Simulation summary

crystal	symmetry	system	functional	remark	result
Ba1 O8 Ta5	P4/m, tetragonal	-	DFT-HSE06	-	density of states within about 0.4 eV of the Fermi level 0.121 states/eV per atom
Co4Pt	I4/m	(110) surface, 4.0 Å film	DFT-r2SCAN	-	density of states within about 0.2 eV of the Fermi level 0.745 states/eV per atom; spin polarisation near the Fermi level -71.11 %; largest spin moment on one atom 2.139 μB
Ga2 O7 Si2	P2_1/c, monoclinic	(010) face, 14.1 Å film	DFT (LDA)	doubtful: it includes the strain energy of another functional's geometry	surface energy 1.28 J/m²
Hf2TaMoSi2	Pmn21	(100) surface, 5.3 Å film	r2SCAN+SOC	-	work function 3.91 eV
PtAgCu8Al2	P1	In substituting for Ag, 1 in 4	DFT-r2SCAN	-	lattice constant a 3.666 Å; lattice constant b 3.763 Å; lattice constant c 11.41 Å; mean distance from the doped site to its 12 nearest neighbours 2.717 Å; change in volume per atom 0.761 %
Cu3 Ni4 Zn1	I4/mmm, tetragonal	(100) face, 5.9 Å film	DFT-HSE06	doubtful: it includes the strain energy of another functional's geometry	surface energy 1.75 J/m²
O2 Pu2 S1	P-3m1, trigonal	N(S) center, 1 in 6	DFT-PBEsol	-	lattice constant a 3.792 Å; lattice constant c 6.403 Å; mean distance from the doped site to its 6 nearest neighbours 2.637 Å; change in volume per atom -3.079 %
As1 Rh1 Ti1	P31m, trigonal	Mg(Ti) center, 1 in 9	DFT-HSE06	-	density of states within about 0.4 eV of the Fermi level 0.418 states/eV per atom